Calculated properties

NiIr2F9 (#150) / r²SCAN+U / K/μ: 1.48 / longitudinal sound velocity: 3.44 km/s / transverse wave speed c_T: 2.05 km/s / mean acoustic wave velocity: 2.27 km/s / θ_D: 289 K / minimum lattice thermal conductivity: 0.77 W/m-K
Ti6Ru5Ir (Immm) / r²SCAN (remark: metallic, and in good metals electrons carry most of the heat) / K/μ: 1.96 / longitudinal sound velocity: 6.46 km/s / transverse wave speed c_T: 3.56 km/s / mean acoustic wave velocity: 3.97 km/s / θ_D: 485 K / minimum lattice thermal conductivity: 1.3 W/m-K
VFeRhIr (#119) / r²SCAN (remark: metallic, and in good metals electrons carry most of the heat) / K/μ: 1.97 / longitudinal sound velocity: 5.70 km/s / transverse wave speed c_T: 3.14 km/s / mean acoustic wave velocity: 3.50 km/s / θ_D: 439 K / minimum lattice thermal conductivity: 1.2 W/m-K
SrThV2O8 (#119) / r²SCAN / K/μ: 3.09 / longitudinal sound velocity: 5.76 km/s / transverse wave speed c_T: 2.74 km/s / mean acoustic wave velocity: 3.08 km/s / θ_D: 374 K / minimum lattice thermal conductivity: 1.0 W/m-K
CaAuGaAl (#12) / r²SCAN (remark: metallic, and in good metals electrons carry most of the heat) / K/μ: 1.63 / longitudinal sound velocity: 4.46 km/s / transverse wave speed c_T: 2.59 km/s / mean acoustic wave velocity: 2.88 km/s / θ_D: 317 K / minimum lattice thermal conductivity: 0.74 W/m-K
HfNbAl6 (P4/mmm) / r²SCAN (remark: metallic, and in good metals electrons carry most of the heat) / K/μ: 1.17 / longitudinal sound velocity: 6.97 km/s / transverse wave speed c_T: 4.40 km/s / mean acoustic wave velocity: 4.85 km/s / θ_D: 568 K / minimum lattice thermal conductivity: 1.4 W/m-K
Sr2Rh4Sn3As (P-4m2) / r²SCAN (remark: metallic, and in good metals electrons carry most of the heat) / K/μ: 3.32 / longitudinal sound velocity: 4.27 km/s / transverse wave speed c_T: 1.98 km/s / mean acoustic wave velocity: 2.23 km/s / θ_D: 239 K / minimum lattice thermal conductivity: 0.59 W/m-K
FeAl2 (#62) / r²SCAN (remark: metallic, and in good metals electrons carry most of the heat) / K/μ: 1.46 / longitudinal sound velocity: 6.89 km/s / transverse wave speed c_T: 4.12 km/s / mean acoustic wave velocity: 4.56 km/s / θ_D: 574 K / minimum lattice thermal conductivity: 1.5 W/m-K